{"formula": "Si0.9Li0.1O1.85 glass", "xc": "r2SCAN+rVV10", "remark": "a learned potential made the glass; this method failed its lab check; its conductivities tend to be low", "Allen–Feldman thermal conductivity κAF at 300 K [W m-1 K-1]": 0.997, "thermal diffusivity α at 300 K [mm²/s]": 0.571}
{"formula": "In0.9Si0.1O1.55 glass", "xc": "r2SCAN+rVV10", "remark": "a learned potential made the glass; this method failed its lab check; its conductivities tend to be low", "Allen–Feldman thermal conductivity κAF at 300 K [W m-1 K-1]": 0.742, "thermal diffusivity α at 300 K [mm²/s]": 0.306}
{"formula": "amorphous Si78Zr22 oxynitride with 29% N", "xc": "r2SCAN+rVV10", "remark": "a learned potential made the glass; this method failed its lab check; its conductivities tend to be low", "Allen–Feldman thermal conductivity κAF at 300 K [W m-1 K-1]": 0.880, "thermal diffusivity α at 300 K [mm²/s]": 0.445}
{"formula": "C–H glass (95 at.% C and 5 at.% H, ρ = 3.389 g/cm³)", "xc": "r2SCAN+rVV10", "remark": "a learned potential made the glass; the glass is under strong stress; this method failed its lab check; its conductivities tend to be low", "Allen–Feldman thermal conductivity κAF at 300 K [W m-1 K-1]": 2.62, "thermal diffusivity α at 300 K [mm²/s]": 1.33}
{"formula": "an amorphous solid of 80.0% TeO2, 15.0% Li2O, 5.0% TiO2 by moles", "xc": "r2SCAN+rVV10", "remark": "a learned potential made the glass; this method failed its lab check; its conductivities tend to be low", "Allen–Feldman thermal conductivity κAF at 300 K [W m-1 K-1]": 0.528, "thermal diffusivity α at 300 K [mm²/s]": 0.248}
{"formula": "S67Si33 glass", "xc": "r2SCAN+rVV10", "remark": "a learned potential made the glass; this method failed its lab check; its conductivities tend to be low", "Allen–Feldman thermal conductivity κAF at 300 K [W m-1 K-1]": 0.236, "thermal diffusivity α at 300 K [mm²/s]": 0.203}
{"formula": "Ti0.29Te0.71O2 glass", "xc": "r2SCAN+rVV10", "remark": "a learned potential made the glass; this method failed its lab check; its conductivities tend to be low", "Allen–Feldman thermal conductivity κAF at 300 K [W m-1 K-1]": 0.619, "thermal diffusivity α at 300 K [mm²/s]": 0.287}
{"formula": "Ge27Si37Te36 glass", "xc": "r2SCAN+rVV10", "remark": "a learned potential made the glass; this method failed its lab check; its conductivities tend to be low", "Allen–Feldman thermal conductivity κAF at 300 K [W m-1 K-1]": 0.172, "thermal diffusivity α at 300 K [mm²/s]": 0.128}
{"formula": "Sn0.31Zn0.3Si0.24Ga0.15O1.625 glass", "xc": "r2SCAN+rVV10", "remark": "a learned potential made the glass; this method failed its lab check; its conductivities tend to be low", "Allen–Feldman thermal conductivity κAF at 300 K [W m-1 K-1]": 0.691, "thermal diffusivity α at 300 K [mm²/s]": 0.290}
{"formula": "Si-H glass (10 at.% H, balance Si, ρ = 2.313 g/cm³)", "xc": "r2SCAN+rVV10", "remark": "a learned potential made the glass; this method failed its lab check; its conductivities tend to be low", "Allen–Feldman thermal conductivity κAF at 300 K [W m-1 K-1]": 0.700, "thermal diffusivity α at 300 K [mm²/s]": 0.404}
{"formula": "Ta0.58Pb0.31Al0.11O1.925 glass", "xc": "r2SCAN+rVV10", "remark": "a learned potential made the glass; this method failed its lab check; its conductivities tend to be low", "Allen–Feldman thermal conductivity κAF at 300 K [W m-1 K-1]": 0.524, "thermal diffusivity α at 300 K [mm²/s]": 0.253}
{"formula": "C-Si glass (10 at.% Si, balance C, ρ = 3.235 g/cm³)", "xc": "r2SCAN+rVV10", "remark": "a learned potential made the glass; this method failed its lab check; its conductivities tend to be low", "Allen–Feldman thermal conductivity κAF at 300 K [W m-1 K-1]": 1.76, "thermal diffusivity α at 300 K [mm²/s]": 0.827}